At the QSGW level, CdHfO₇Si₂ in #5 shows an onset of strong absorption (10 per μm) of 8.485 eV, a reflectance at 589 nm of 6.234 %, a refractive index at 589 nm of 1.665, an extinction coefficient at 589 nm of 0.000, a refractive index at 193 nm of 1.818 and an extinction coefficient at 193 nm of 0.000.

According to SevenNet-l3i5 (machine-learned potential), FeMn₃Sc₂ in #194 has a bulk modulus of 144 GPa.

According to PBEsol, Al₄Ni₂PtW in #160 (+1.5% uniaxial strain along [11-20]) has a volume of 13 Å³ per atom.

According to r2SCAN, AlGaMg₆Pd₂ in #25 (-0.5% uniaxial strain along [010]) (remark: doubtful) has an energy relative to the unstrained cell of 0.191 meV/atom.